DFT results

[PBEsol ΔSCF on r2SCAN+rVV10 geometries] β-Ga2O3 (010) surface without adsorbates, surface Ga atom (bonded to 3 O, and to O of the adsorbate; level with the adsorbate-free surface's top heavy atom; one of 2 alike) beside reacted H2O2 (split into O2 (on Ga) and 2 × H (on O)), 0.73 nm⁻² coverage (remark: its lab check passed, but had no case like this; the surface is metastable, as it has a lower form; its calibration, in a metal, may not carry over; other products may be lower): core-level Ga 2p3/2 binding energy (from the vacuum level of the adsorbate-free surface, calibrated to one measured line) = 1123.21 eV